With DFT (r2SCAN), we obtain for IrPt7 in Fm-3m a theoretical density of 21.35 g/cm3, a formation energy with respect to competing phases of 48 meV per atom, a cohesive energy E_c of 5.79 eV atom⁻¹ and a total DOS at the Fermi energy of 1.80 per eV per atom.